First-principles data

mercury scandium gold silicide HgScAu2Si2 [No. 187] by LDA → density of states N(E) averaged over approximately E_F ± 0.2 eV 0.313 states/eV per atom